Simulation summary

Crystal  Space group  Case  Functional  Remark  Result
BaAu3Ga  I4mm  -  r2SCAN+SOC  -  mean atomic volume 23.3 Å³ per atom
PtSiS  Pca2_1  P = 10 GPa  r2SCAN-L  -  mean atomic volume 15.6 Å³ per atom
CaN2  I4/mmm  -  HSE  -  calculated E_g 0.00 eV
Nb4TaCN4  P-6m2  -  r2SCAN-L  -  formation energy -1.11 eV atom⁻¹
Ti2N2O  Cmc2_1  -  GAM  -  Debye temperature from elastic constants 444.1 K
LiNaAl2S4  I-4  using the LiAgAl2S4 cell parameters  r²SCAN  -  wavenumber of the lowest-lying optical phonon at the Brillouin zone centre (negative if imaginary) 103.7 cm-1; mean electronic dielectric constant ε_∞ 3.868; direction-averaged n(0) 1.967; birefringence Δn (n_e − n_o) 0.043
AlTaO4  P2/c  -  DD-RSH-CAM  -  calculated E_g 6.68 eV
TiAsH  F-43m  -  GGA-PBEsol  -  D(E) averaged from about 0.2 eV below to about 0.2 eV above E_F 0.704 states/eV per atom; avg. Fermi velocity v_F 2.350 10⁵ m/s
Ga2AlBP4  R3m  -2.25% (11-20) biaxial strain, out-of-plane dimension fixed  r²SCAN  without LO-TO splitting  maximum zone-center phonon frequency (no LO-TO splitting) 758 cm-1
HfCuPd3Zn  R3m  -  HSE  without LO-TO splitting  maximum zone-center phonon frequency (no LO-TO splitting) 347 cm-1
IrCuZnGa  I-4m2  -  optPBE-vdW  -  D(E) averaged from about 0.2 eV below to about 0.2 eV above E_F 0.331 states/eV per atom; avg. Fermi velocity v_F 7.000 10⁵ m/s
LaInSe3  Pnma  using the LaLuSe3 cell parameters  optB88-vdW  -  calculated minimum direct energy gap 0.923 eV
Sr2NaLaIr  P4/mmm  -  HSE  -  bulk modulus B_0 30 GPa
Ac4N2Se2O  Cm  -  HSE  doubtful: it includes the strain energy of another functional's geometry  E_mix (ref. Ac4N2O3 and Ac4N2Se3, both C2/m) -6.302 meV per atom
Al2B4AsP5  Cm  -  r2SCAN+rVV10  -  m_h* (harmonic average over directions) 0.348 mₑ; E_mix (ref. AlB2As3 and AlB2P3, both P3m1) -0.483 meV per atom
Ga3Sb2N  Cmc21  -  r²SCAN  -  largest normal-mode wavenumber at the simulation cell's Brillouin-zone center 539.1 cm-1; E_mix (ref. GaN and GaSb, both P63mc) 205.2 meV per atom